Simulation summary

According to r²SCAN+rVV10, a surface Ru atom (bonded to 9 Ru, and to S of the adsorbate; level with the adsorbate-free surface's top heavy atom; one of 2 alike) beside intact adsorbed PhSH on clean Ru(0001) (coverage 0.99 per nm²) (remark: at best metastable, as a reacted form is lower) has a minimum bond distance r_min(Ru–Ru) of 2.60 Å, a longest Ru-Ru bond distance of 2.76 Å and a Ru–S bond length to the adsorbate of 2.35 Å.
According to HSE06 ΔSCF on r²SCAN+rVV10 geometries, a surface O atom (bonded to Hf, and to Hf of the adsorbate; accepting an H bond from O; level with the adsorbate-free surface's top heavy atom) beside the adsorbed product of the step O-H* + Hf(OiPr)4 → O-Hf(OiPr)3* + iPrOH on hydroxylated monoclinic HfO₂ (1̄11) facet with 2.3 terminal OH and 2.3 μ-OH groups per nm² (coverage 0.76 per nm²) (remark: its lab check passed, but had no case like this; the product may have lower forms) has an O 1s core ionization energy (relative to the vacuum level of the surface with no adsorbate, calibrated using one experimental peak) of 534.94 eV and a ΔBE(O 1s) vs. the substrate peak of -0.25 eV.